Simulation summary

r2SCAN run on CaNiIr (Imma) finished: maximum magnetic moment on an individual atom = 0.16 μB, Js = 0.05 T, unsigned degree of spin polarisation at EF = 7 %
r2SCAN+rVV10 run on MgSc2Te4 (Fd-3m, cubic) finished: density = 4.74 g/cc, energy relative to competing phases = 8 meV per atom, E_coh = 4.21 eV/atom
r2SCAN+U run on Sr7BiW16O48 (P1, triclinic) finished: shear elastic modulus = 41 GPa, Young modulus = 107 GPa
HSE06 run on Sc4O4S3 (Amm2, orthorhombic) finished: calculated bandgap energy = 2.6 eV
r2SCAN+rVV10 run on lithium calcium germanate (0 0 1) (I-42m, tetragonal) finished: E_vac − E_VBM = 5.3 eV
r2SCAN run on Na3W2N5 (I41) finished: total magnetic moment per atom = 0.0 μB/atom
r2SCAN run on Ta54C (P4/mmm, tetragonal), non-spin-polarized finished: formation energy from the elements = 0.0 eV/atom
HSE06 with spin-orbit coupling where it matters, over all directions run on Ba8Ti3Nb4O24 (P3m1, trigonal) finished: CBM effective mass = 1.37 m₀